DFT results

We ran DFT (LDA) on Pb3Sb2S4Te2 (R-3m) and found that its Voigt–Reuss–Hill shear modulus is 29.15 GPa, its E_Hill is 72.94 GPa, its c11 is 100.6 GPa, its c12 is 27.65 GPa, its c13 is 32.96 GPa and its c33 is 61.17 GPa.